First-principles data

## ferroelectric NbLiO$_{3}$ (space group R3c, No. 161)
HSE results
computed electronic band gap: 4.90 eV
measured: band gap = 4.0 eV (trigonal)

## ZnAl2S4, sheet, two layers, turned 180°, S over S
PBE+D3(BJ) results
density of states within about 0.2 eV of the Fermi energy: 0.136 states/eV per atom
binding energy per unit area between the two layers: 0.488 J/m2

## Zr$_{2}$LaCsO$_{6}$ (space group Amm2, No. 38)
GGA-PBE results
atomic volume: 15.0 A^3/atom

## BiSbSe$_{3}$, free-standing 2D crystal, bilayer, 180° twist, Se on top of Se
PBE+D4 results
remark: doubtful
valence band maximum below the vacuum level: 5.43 eV